{"compound": "MoReS2Te2", "space_group": "Pm, no. 6", "system": "under 2 GPa pressure", "method": "DFT (LDA)", "remark": "doubtful: the average over energy may be far from the value at the Fermi level itself, and can even change the other way", "N(E) within ~0.4 eV of EF [states/eV per atom]": 0.231}
{"compound": "intermetallic CaZn2", "space_group": "Imma, no. 74", "method": "DFT-PBEsol", "atomic volume [Å³/atom]": 20.1}